Calculated properties

r²SCAN run on orthorhombic LaNi₃Rh₂ in Cmmm, orthorhombic finished: hyperbolic bandwidth = 0.00 eV, mean imaginary part of the interband dielectric function from 800 to 2500 nm = 54
r²SCAN+rVV10 run on orthorhombic BaLaAuTe₂Se in Cmcm, orthorhombic finished: electron effective mass m_e* along the a direction = 0.41 m_e, electron m* (∥ c) = 0.83 m_e, effective mass of electrons along the crystallographic b axis = 0.92 m_e
r²SCAN+U run on monoclinic SrCo₂(PO₄)₂·2H₂O in C2/m, monoclinic finished: V_zz(Sr) = -3.57 ×10²¹ V/m², EFG asymmetry parameter η at the Sr site = 0.72, absolute value of eQV_zz/h at the strontium nucleus = 26.3 MHz, highest-frequency Sr NQR line = 4.20 MHz, V_zz(Co) = 10.4 ×10²¹ V/m², EFG asymmetry parameter η at the Co site = 0.83
r²SCAN run on cubic Al₅Se₈ in F4̄3m, cubic finished: mean atomic volume = 21.9 A^3/atom
HSE run on cubic Ca₆Pb₂NF in Fm3̄m, cubic finished: theoretical electronic band gap = 0.64 eV
r²SCAN run on cubic MnPdPtCu in F4̄3m, cubic finished: mean Mn Bader volume = 10.0 Å³, mean Pd Bader volume = 16.1 Å³, mean Pt Bader volume = 19.2 Å³, mean Cu Bader volume = 10.9 Å³
r²SCAN+rVV10 run on (C6H8N2)(C6Br2F4) in P-1 finished: mean Bader charge on carbon atoms = 0.39 e, mean Bader charge on hydrogen atoms = 0.06 e, mean Bader charge on nitrogen atoms = -1.29 e, mean Bader charge on bromine atoms = 0.07 e, mean Bader charge on fluorine atoms = -0.68 e
r²SCAN+U shifted to the HSE06 gap run on monoclinic AgMo₃O₆(PO₄)₂ in P2₁/m, monoclinic finished: theoretical absorption threshold measured from the band-gap energy = 0.28 eV, absorption threshold for vertical transitions at α = 10 μm⁻¹ = 2.39 eV, direct absorption coefficient at 589 nm = 0.00 per μm, ideal solar cell efficiency for a 0.5 μm thick absorber with direct absorption only = 11.0 %